Computed values

[r2SCAN+rVV10] OH adsorbed on chlorinated m-HfO2(-111) (2.3 nm⁻² terminal Cl, 6.9 nm⁻² bridging Cl), undissociated, 0.76 molecules/nm² (remark: a bond of the surface opens): shortest bond from adsorbate O to surface Hf = 2.11 Å, shortest hydrogen bond (O-H···Cl, from the adsorbate's H to the acceptor) = 2.16 Å, largest change in O-H bond length on adsorption = 0.017 Å